First-principles data

Q: What does PBEsol on HSE06 geometries give for a substitutional Cr impurity at the Ti site (CrTi) in rutile (TiO2) (charge -1, spin 3/2, about D2h symmetry, nucleus: Ti with 6 O at 1.89 to 2.00 Å, 2.91 Å from the atom with the most spin, mean of 2 alike) (remark: hardly checked against measurements for such a metal)?
A: The isotropic ⁴⁷Ti hyperfine coupling a is -1.28 MHz and the axial ⁴⁷Ti hyperfine coupling b (A∥ = a + 2b) is -0.07 MHz.